First-principles data

With LAK on r2SCAN geometries, we obtain for a Zn atom (bonded to 4 O; 3.29 Å from the defect) at an O vacancy (charge +2; the missing O was bonded to 4 In; nearest metals In at 2.2 Å, In at 2.5 Å, In at 2.6 Å, In at 2.6 Å and Zn at 2.9 Å) in amorphous In-Zn oxide (In:Zn = 1:3) (remark: such values missed their lab check; a learned potential made the glass) a quadrupole coupling C_Q of ⁶⁷Zn of -10.3 MHz.